Q: What does PBEsol on HSE06 geometries give for Au on Al's site in alpha-Al2O3 [R-3c] (charge 0, spin 1, about C3 symmetry, nucleus: Au with 6 O at 2.06 to 2.16 Å, part of the defect and with the most spin)?
A: The site spin magnetisation (Voronoi-cell integration) is 0.889 electrons.

Task: estimate the r2SCAN+rVV10 result for the removal of one surface atom as RuCl4(g) on initially bare Ru(10-10), after adsorbing 17.4 Cl per nm² (0.92 nm² cell) (remark: not checked against measurements; a rebuilt layer, which a real surface needn't reach; an upper bound; its electronic state is in doubt).
Answer: removal energy at the easiest site found, with any ligands taken from the surface 0.92 eV

Task: estimate the RPBE//rev-vdW-DF2 result for the reaction AlH2(acac)* → AlH(acac)* + H* on Al-terminated Ni2Al3(10-11) (acac: acetylacetonate) (remark: a bond is so stretched that an adsorbate may be little more than its pieces).
Answer: forward activation barrier from the adsorbed reactant 0.44 eV

Task: estimate the HSE06 result for a complex of substitutional N on the O site and substitutional Zr on the Hf site in polar orthorhombic hafnium oxide [Pca2₁, no. 29] (charge 0, spin 1/2, on the O site with 3 Hf at a mean 2.10 Å, about C1 symmetry, nucleus: Zr with 6 O at 2.04 to 2.24 Å and 1 N at 2.19 Å, part of the defect, 2.19 Å from the atom with the most spin) (remark: the electron may be partly the host's own; the sign means little, as η is near 1).
Answer: ⁹¹Zr quadrupole coupling constant C_Q -28.5 MHz and nuclear quadrupole coupling asymmetry η 0.99

Q: What does PBEsol on HSE06 geometries give for a complex of substitutional B on the Al site and substitutional B on the Al site in wurtzite aluminum nitride [P6₃mc, no. 186] (charge +1, spin 1/2, about C1 symmetry, nucleus: B with 3 N at 1.52 Å, part of the defect, 2.84 Å from the atom with the most spin)?
A: The isotropic ¹¹B hyperfine coupling constant is 1.39 MHz, the b(¹¹B) (A∥ = a + 2b) is 0.70 MHz, the ¹¹B quadrupolar coupling constant C_Q is 3.45 MHz and the site spin magnetisation (Voronoi-cell integration) is 0.005 electrons.

Task: estimate the r2SCAN on HSE06 geometries result for Ni at a substitutional site in diamond (carbon) (charge -2, spin 1, about C3v symmetry, nucleus: Ni with 4 C at 1.77 to 1.78 Å, part of the defect and with the most spin) (remark: not checked against measurements).
Answer: nickel-61 quadrupolar coupling constant C_Q -74.6 MHz

Task: estimate the optB88-vdW//rev-vdW-DF2 result for the surface reaction CH₃CH₂I* → CH₃CHI* + H* over Rh(111) at a Me-amd coverage of 2.5 per nm² (1.57 nm² cell, Me-amd: N,N'-dimethylacetamidinate) (remark: the same calculation in rev-vdW-DF2 missed its lab check on clean surfaces' barriers; the barrier may be too high, as the path starts above the reactants' lowest state; the clean surface's cell may differ in width; the clean surface's value is doubtful).
Answer: transition-state destabilisation relative to the clean surface, both energies referenced to the gas (positive = less stable) 1.03 eV

Q: What does RPBE ΔSCF on r2SCAN+rVV10 geometries give for an N atom (bonded to 2 C and W) of intact adsorbed W(NtBu)2(NMe2)2 on clean (001) face of TiSi₂ in the C54 structure (coverage 0.64 per nm²) (remark: not checked against measurements; the thin slab distorts; the surface is metastable, as it has a lower form; partly dissociated, with a bond stretched by over 18%; a bond of the surface opens)?
A: The core-level N 1s binding-energy shift (relative to N bonded to 2 C and W in gaseous W(NtBu)2(NMe2)2, after adding the adsorbate-free surface's work function) is -1.92 eV.

Q: What does r2SCAN+rVV10 give for the reaction Ge2H5* → GeH2* + GeH3* (decomposition of an adsorbed fragment; the group's GeH3 moves to a surface Si atom that is bonded to its site, and its Ge atom bonds to a surface Si atom that is bonded to its site) at neighbouring atoms of two dimers in one row (Si-Ge2H5 and Si-H) on (001)-(2×1) surface of Si, clean away from the reaction site (2.36 nm² cell) (remark: other bonds change too; the reference surface relaxed to a lower form)?
A: The ZPVE correction to the activation barrier is 0.00 eV.

Task: estimate the r2SCAN on r2SCAN+rVV10 geometries result for the reaction In-O + HBr → In-Br + H-O of one molecule with one In-O bond in amorphous In2O3 (at one 2.19 Å bond picked as typical, with the attacked In bonded to 6 O, and the leaving O to 4 In at angles of 97°, 98° and 99° to the bond) (remark: the same calculation in r2SCAN+rVV10 missed its lab check on reaction energies; a learned potential made the glass; other bonds change too; the search is unsure in glasses with a metal; the molecule falls apart with no barrier).
Answer: energy of the product minus that of the free molecule plus the empty glass 1.54 eV

Q: What does optB88-vdW//rev-vdW-DF2 give for atomic H adsorbed on Al-terminated RuAl(100) precovered with 7.4 Al per nm² (1.07 nm² cell) (remark: the same calculation in rev-vdW-DF2 missed its lab check on clean surfaces; the clean surface was searched harder than the layer)?
A: The shift in adsorption energy vs. the clean surface (positive if weaker) is 0.24 eV.

Task: estimate the r2SCAN result for one impact of a neutral 50 eV Ar atom on α-cristobalite SiO2(101) with 4.9 F per nm² (incident along the normal, aimed at a point 0.1 Å from the highest Si atom, on a line that passes 0.72 Å from F 1.3 Å above the top and 0.10 Å from Si 0.1 Å below the top, slab at 0 K) (remark: not checked against measurements; one trajectory, not a mean).
Answer: total-energy difference, final state (relaxed slab, departed species at rest) minus initial state (undisturbed slab, free projectile) 4.36 eV

Q: What does HSE06 ΔSCF on r2SCAN geometries give for an O atom (of a hydroxyl; neighbours In at 2.18 Å (which has 6 O), In at 2.20 Å (6 O), In at 2.24 Å (6 O); H at 1.022 Å; 1.02 Å from the defect) at interstitial H (charge +1; as a hydroxyl; nearest metals In at 2.4 Å, In at 2.4 Å, In at 2.8 Å, In at 2.9 Å and In at 2.9 Å) in amorphous In-Ga oxide (In:Ga = 3:1) (remark: a learned potential made the glass; without the cell's charged background, about 0.2 eV higher per unit of positive charge)?
A: The ΔBE(O 1s) relative to the O mean in the defect-free film is 1.17 eV.

Task: estimate the r2SCAN result for an O atom (bonded to 1 In and 2 Ga; 3.08 Å from the defect) at an O vacancy (charge +2; the missing O was bonded to 2 Ga and 1 Zn; nearest metals Ga at 1.8 Å, Zn at 1.9 Å, Ga at 2.7 Å, In at 3.1 Å and Zn at 3.1 Å) in non-crystalline In–Ga–Zn oxide with [In]:[Ga]:[Zn] = 1:3:6 (remark: such values missed their lab check; a learned potential made the glass).
Answer: ¹⁷O QCC (C_Q) 3.52 MHz and asymmetry parameter of the nuclear quadrupole interaction 0.81

Task: estimate the DD-PBE0 on HSE06 geometries result for a complex of substitutional Y on the Zr site and substitutional Y on the Zr site in ordered Hf₀.₅Zr₀.₅O₂ [Pc, no. 7] (polar orthorhombic phase, Hf and Zr in alternate (001) planes, charge -1, spin 1/2, about C1 symmetry, nucleus: Hf with 7 O at 2.09 to 2.25 Å, 2.1 Å from the atom with the most spin) (remark: this charge is never the stable one).
Answer: site spin magnetisation (Voronoi-cell integration) -0.011 electrons

Task: estimate the r2SCAN+rVV10 result for a 3-atom Co cluster on bare GaN(10-10) (lowest form found, unreacted with the surface) (remark: this method missed its lab check; the intact adatom is only metastable; a much lower form may have been missed).
Answer: E_b = [n E_adatom/slab − E_cluster/slab − (n − 1) E_slab]/n 0.56 eV and energy required to detach a single atom from the cluster onto the bare surface as an isolated adatom 0.80 eV

Task: estimate the HSE06 result for O on N's site with added H near the interface of pseudomorphic Al0.25Ga0.75N on GaN(0001) (3.4 Å into the Al0.25Ga0.75N from interface 1, the Ga face, (0001), of GaN against Al0.25Ga0.75N) (remark: one site in one model; its depth differs with its charge; this method missed its lab check).
Answer: ε(+2/0) − E_VBM, GaN 2.43 eV

Q: What does LC-ωPBE-D3(BJ)/SMD//B3LYP-D4 give for the reaction of H₃PO₄(aq) with the low-k SiOCH model cluster Si(OSiH₃)(OH)₂-CH₃ that cleaves the Si–C bond (3 further explicit waters, etchant at 1 mol/L, direct path with no adduct) (remark: this method missed its lab check; a lower path may exist)?
A: The ΔG‡(25 °C, largest rise from reactants or any earlier minimum) is 179.0 kJ mol⁻¹ and the decadic logarithm of the Eyring–Polanyi rate per bond in s⁻¹ at 25 °C with etchant at 1 mol dm⁻³ is -18.6.

Task: estimate the r2SCAN on r2SCAN+rVV10 geometries result for an O atom (in C5HF6O2; bonded to C, and to Y of the surface) of reacted hexafluoroacetylacetone (enol) (split into C5HF6O2 (on Y) and H (on O)) on clean (111) facet of bixbyite-structured Y₂O₃ (coverage 0.52 per nm²) (remark: other products may be lower; less sure, as electrons probably drifted into a level that the hole pulls down).
Answer: atoms-in-molecules (AIM) charge on O with the core vacancy present and its charge counted -0.74 e and gain in QTAIM electron population of the adsorbate due to the core hole (exaggerates the charge transfer) 0.26

Task: estimate the r2SCAN+rVV10 result for substitutional Sn on the Se site in alpha-germanium selenide.
Answer: number of singly occupied orbitals in the +4 charge state 0.0 and number of singly occupied orbitals in the +2 charge state 0.0

Q: What does TASK give for H_i near a-SiO₂ on β-Ga₂O₃(2̄01) (1.6 Å into the amorphous SiO2 from interface 2, bonded to 1 O at charge +1, bonded to 1 Ga at charge -1) (remark: one site in one model; a metastable level in HSE06; the H stays a proton, with its electrons on the stack's own atoms; the same calculation in HSE06 missed its lab check)?
A: The (0/-1) CTL referenced to the VBM of β-Ga₂O₃ is 1.04 eV.

Q: What does HSE06 give for polar orthorhombic HfO₂ (space group Pca2_1) with 6.25% of the cations replaced by Ba and 12.5% by Nb (stress-free, one quasi-random Hf26Nb4Ba2O64 cell) (remark: not checked against measurements)?
A: The bulk modulus (Voigt–Reuss–Hill average) is 148 GPa and the shear modulus (Voigt–Reuss–Hill average) is 92 GPa.

Task: estimate the ωB97M-V without VV10//ωB97X-D3(BJ) result for gaseous Sc(NH2)(OiPr)2 (name: amidodiisopropoxoscandium) (remark: not checked against measurements).
Answer: mean electronic polarisability at zero frequency 19.4 Å^3

Q: What does r2SCAN+rVV10 give for a neutral N atom on Si's site in hydrogen-covered silicon (001)-2×1 surface with its in-plane lattice parameter changed by +1.5% (2.44 nm² cell) (remark: includes a rearrangement of the surface)?
A: The ⟨d(N–host)⟩ for the bonds of N in the top atomic layer is 1.99 Å, the mean N–host bond length in the third atomic layer (between the dimer rows) is 1.85 Å, the mean N–host bond length at a layer-3 site under a dimer row is 1.82 Å, the mean bond length of N to its host neighbors in the fourth layer, inter-row site is 1.85 Å, the mean bond length of N to its host neighbors in the fourth layer below a dimer row is 1.84 Å and the average N–host bond length for N in the sixth atomic layer is 1.85 Å.

Q: What does r2SCAN give for SrF₂ (strontium fluoride) [Fm3̄m, no. 225] (fluorite-type structure, in tension along [100], other stresses relaxed)?
A: The σ_true (tension, ε = 15%) is 15.1 GPa.

Q: What does harmonic transition-state theory on r2SCAN+rVV10//rev-vdW-DF2 give for SiH₄* → SiH₃* + H* on Mo(110) precovered with 2.7 N(CH₃)₂/nm² (1.12 nm² cell) (remark: the same calculation in rev-vdW-DF2 missed its lab check on clean surfaces' barriers)?
A: The log10 of the backward rate constant in site⁻¹ s⁻¹ at 300 °C and unit coverages is 8.0 and the log10 of the reactive sticking coefficient at 300 °C, neglecting site blocking by the layer is 0.0.

Task: estimate the rev-vdW-DF2 result for the reaction Hf(N(CH3)2)2(NH2)(Cp)* → Hf(N(CH3)2)(NH2)(Cp)* + N(CH3)2* on Hf/N-terminated HfN(100) (remark: this method puts whole depositions too far uphill).
Answer: ΔE_rxn (species adsorbed separately) -0.20 eV

Q: What does HSE06 (partly with r2SCAN force constants) + T-matrix give for substitutional Zn on the C site in 4H-silicon carbide (4H polytype, hexagonal (h) C site, neutral, 2 unpaired electrons) (remark: not checked against measurements; leaves out scattering by the defect's spin or reorientation; from a small supercell, whose images affect the defect strongly)?
A: The first (lowest) phonon-scattering resonance frequency, from phase shifts, whether sharp or broad is 3.8 THz.

Q: What does RPBE//rev-vdW-DF2 give for the reaction WO2Cl2(g) + 3/2 Si2H6(g) → W(s) + SiCl2(g) + 2 SiO(g) + 9/2 H2(g) (remark: this method missed its lab check, putting depositions too far uphill)?
A: The reaction energy (electronic) is 3.44 eV, the reaction free energy at 200 °C with each gas at 1 bar is 0.24 eV, the reaction free energy at 300 °C with each gas at 1 bar is -0.37 eV and the reaction free energy at 400 °C with each gas at 1 bar is -0.97 eV.

Task: estimate the HSE06 result for substitutional P on the O site in zircon-type hafnium silicate (remark: an unsure finite-size correction; the host's gap may be too narrow; not checked against measurements).
Answer: (7+/5+) CTL above the VBM 1.42 eV and (7+/5+) CTL below the CBM 5.82 eV

Task: estimate the r2SCAN result for an In atom (bonded to 5 O and 1 H; to 6 O without the defect; 2.29 Å from the defect) at an O vacancy holding two H (charge +2; as one H on metal and a hydroxyl; the missing O was bonded to 2 In and 2 Ga; nearest metals Ga at 1.7 Å, In at 2.3 Å, In at 2.4 Å, Ga at 2.6 Å and In at 3.5 Å) in non-crystalline In–Ga–Zn oxide with [In]:[Ga]:[Zn] = 3:2:1 (remark: such values missed their lab check, which had only other elements; a learned potential made the glass).
Answer: quadrupole coupling constant C_Q of ¹¹⁵In 294 MHz and asymmetry parameter of the nuclear quadrupole interaction 0.76

Q: What does rev-vdW-DF2 give for SiH₃CH₃ adsorbed on Si-terminated CoSi₂(111) precovered with 5.4 Co per nm² (1.12 nm² cell) (remark: this method missed its lab check on clean surfaces; an adsorbed state may be short-lived; it may split as it lands; it binds differently on the clean surface)?
A: The shift in adsorption energy vs. the clean surface (positive if weaker) is -1.54 eV.